Nb solute at the Σ3 (112)[1-10] STGB in fcc Rh, solute on the Rh site 3.6 Å away from the interface plane, boundary area of 0.71 nm² per solute atom by r2SCAN (remark: this method missed its lab check) => solute segregation energy, referenced to a substitutional site in bulk Rh (negative values favour segregation) 0.10 eV